Calculated properties

According to r2SCAN, Ge2Ir2LaMg (P-3m1) has a unscreened plasma energy of free electrons of 5.22 eV, a least unscreened plasma energy over polarisations of 2.82 eV, a lowest plasmon of 15.52 eV, a sunlight absorbed by an opaque piece of 42 %, a daylight through a 10 nm film of 29 % and a width of hyperbolic range of 0.20 eV.